1. intermetallic RuPt₃ [P4/mmm]: HSE06 near-Fermi-level density of states (DOS, window half-width ≈ 0.2 eV) 0.791 states/eV per atom, mean carrier speed at the Fermi energy 5.426 10⁵ m/s
2. intermetallic Sr₂Pd₃In [R3̄m]: r²SCAN+D3(BJ)-ATM near-Fermi-level density of states (DOS, window half-width ≈ 0.2 eV) 0.408 states/eV per atom
3. Ru₂CaGeP [I4mm]: PBEsol near-Fermi-level density of states (DOS, window half-width ≈ 0.2 eV) 0.513 states/eV per atom, Hill shear modulus 73.54 GPa, Hill Young's modulus E_H 185.3 GPa, elastic stiffness coefficient c11 248.5 GPa, elastic stiffness coefficient c12 99.80 GPa, elastic stiffness coefficient c13 79.90 GPa
4. η-Sn₄Au [Ccce]: LDA near-Fermi-level density of states (DOS, window half-width ≈ 0.2 eV) 0.446 states/eV per atom